Calculated properties

With GGA-PBEsol, we obtain for C1 Si5 (P3m1, trigonal) a lowest zone-center optical phonon frequency (negative if imaginary) of 95.52 1/cm.

With r²SCAN, we obtain for Cd1 Ga1 Sc1 (P-6m2, hexagonal) (at the lattice parameters of ScAgGa) a mean nearest-neighbour (NN) spacing of 2.735 Å and an average Cd-site bond length (3 nearest neighbors) of 2.586 Å.

With LDA, we obtain for PbSnSSe (P2/m) (+1.6% biaxial strain in the (010) plane) a strain energy Es of 4.608 meV atom⁻¹ and a mean in-plane stress σ∥ (positive = tensile) of 1.792 GPa.

Calculations on Pb2 S1 Sn1 Te2 (P3m1, trigonal) (pressure: 3 GPa) with GGA-PBEsol (remark: without LO-TO splitting) yield a highest optical phonon frequency at Γ of 189 1/cm.